Calculated properties

| crystal | symmetry | functional | remark | enthalpy of mixing ΔH_mix from the P2/m end members Na2LaYS4 and Na2LaYTe4 [meV per atom] |
|---|---|---|---|---|
| Na2LaYTe2S2 | P2/m | B1WC | doubtful: it includes the strain energy of another functional's geometry | 76.23 |